First-principles data

Y2TaPd9 in P4/mmm by r²SCAN => electron occupation of the 4d subshell per yttrium atom 2.0, Y 4d-band center vs. E_F (occupied states) -2.95 eV, electron occupation of the 5d subshell per tantalum atom 3.6, Ta 5d-band center vs. E_F (occupied states) -3.57 eV, electron occupation of the 4d subshell per palladium atom 9.3, Pd 4d-band center vs. E_F (occupied states) -3.13 eV
hexagonal Ba₂Ga₅InSr₃ in P6̄m2 by r²SCAN => electron occupation of the 5p subshell per barium atom 5.9, Ba 5p-band center vs. E_F (occupied states) -14.22 eV, electron occupation of the 5s subshell per indium atom 1.6, In 5s-band center vs. E_F (occupied states) -4.87 eV, electron occupation of the 5p subshell per indium atom 3.5, In 5p-band center vs. E_F (occupied states) -0.62 eV
tetragonal InLa₂Sn₉ in P4/mmm by r²SCAN => electron occupation of the 5d subshell per lanthanum atom 2.4, La 5d-band center vs. E_F (occupied states) -2.81 eV, electron occupation of the 4f subshell per lanthanum atom 0.2, La 4f-band center vs. E_F (occupied states) -1.33 eV, electron occupation of the 5s subshell per indium atom 1.5, In 5s-band center vs. E_F (occupied states) -4.20 eV
triclinic F₂MgMnO₈P₂V in P1 by r2SCAN+U => electron occupation of the 3d subshell per manganese atom 4.8, occupied Mn 3d band center relative to the valence band maximum -4.35 eV, electron occupation of the 3d subshell per vanadium atom 3.0, occupied V 3d band center relative to the valence band maximum -2.46 eV, electron occupation of the 3p subshell per phosphorus atom 1.0, occupied P 3p band center relative to the valence band maximum -6.76 eV